Calculated properties

bare (010) β-Ga<sub>2</sub>O<sub>3</sub>, Cl atom (in BCl2; bonded to B, and to Ga of the surface) of reacted BCl3 (split into BCl2 (on Ga and O) and Cl (on Ga)), adsorbed at a surface density of 0.73 × 10¹⁴ per cm²
functional: PBEsol ΔSCF on r2SCAN+rVV10 geometries
remark: its lab check passed, but had no case like this; the surface is metastable, as it has a lower form; other products may be lower
binding energy E<sub>b</sub> of the chlorine 2p3/2 level with respect to the vacuum level of the surface without adsorbates (calibrated to one measured line): 205.75 eV